Computed values

GaAlPAs (P3m1) | DFT (PBEsol) | theoretical electronic band gap 1.07 eV
AuAsO4 (No. 15) | MS2 | theoretical direct band gap 2.515 eV